DFT results

Sc2PtSn, (110) film, about 9 Å thick (on the ordered crystal's own axes), with Zr for the outermost Sc
functional: MS-B86bl
computed VBM–CBM gap: 0.00 eV

Au3In3Sb in R-3, rhombohedral
functional: HSE06
computed VBM–CBM gap: 0.00 eV